| compound | case | functional | remark | position of the +3/+2 charge transition level relative to the valence-band maximum of 4H-SiC [eV] |
|---|---|---|---|---|
| O vacancy with added H near the interface of SiO2 on the polar faces of 4H-SiC | 0.9 Å deep in amorphous SiO2 measured from interface 1, SiO2 on the (0001) Si face of 4H-SiC | r2SCAN meta-GGA | one site in one model; a metastable level in HSE06; the passivant doesn't stay bonded at the defect; the same calculation in HSE06 missed its lab check | 0.36 |